DFT results

Hf6RuSb2 (space group P-62m) was studied in r2SCAN, where its mass that the first step takes up as Mg equals 0.9 %.

Ca3Ir/amorphous alumina was studied in r2SCAN (remark: a learned potential made the glass), where its work function of the parted electrode equals 2.73 eV.

Within r2SCAN+rVV10 with HSE06 band edges, R-3m Sr3V2O8(0001) on C2/m In2Ge2O7(110) is found to have a valence offset (film less substrate) of 0.254 eV and a conduction offset (film less substrate) of 1.61 eV.

Within r2SCAN+rVV10, magnesium aluminate (100) covered by HfSiS(001) is found to have a shortest distance across of 2.11 Å.

P3221 SiO2(10-10) on P21 Te2O5(001) was studied in r2SCAN+rVV10 with HSE06 band edges, where its valence offset (film less substrate) equals -1.16 eV and its conduction offset (film less substrate) equals 3.37 eV.

Within r2SCAN+rVV10 with HSE06 band edges, a rubidium calcium fluoride (100)/lanthanum fluorosulfide (001) junction is found to have a valence offset (film less substrate) of -4.59 eV and a conduction offset (film less substrate) of 1.78 eV.

barium stannate (100) covered by lithium fluoride (100) was studied in r2SCAN+rVV10, where its work of separation equals 1.34 J/m², its shortest distance across equals 2.11 Å and its interface dipole equals -0.301 eV.

Fm-3m BaF2(111) on C2/c GdNbO4(010) was studied in r2SCAN+rVV10 with HSE06 band edges (remark: 4f levels left out), where its valence offset (film less substrate) equals -1.93 eV and its conduction offset (film less substrate) equals 1.72 eV.

Pnma TiSi(210) on Pmc21 AlGaN2(010) [wurtzite (10-10)] was studied in r2SCAN+rVV10 (remark: this method failed a lab check: work of separation), where its work of separation equals 2.11 J/m².

Within r2SCAN+rVV10, tetragonal germanium dioxide (110) covered by ruthenium diboride (001) is found to have a shortest distance across of 2.02 Å and an interface dipole of -2.54 eV.

Within r2SCAN+rVV10 with HSE06 band edges, PtCoO2(0001) deposited on calcium oxide (100) (remark: this method failed a lab check: a barrier's change between two metals on one substrate) is found to have an electron barrier of 1.75 eV and a hole barrier of 3.56 eV.

Within r2SCAN+rVV10, HoMg(110) covered by tantalum(110) is found to have a work of separation of 3.09 J/m², a shortest distance across of 3.00 Å and a contact potential of 1.21 eV.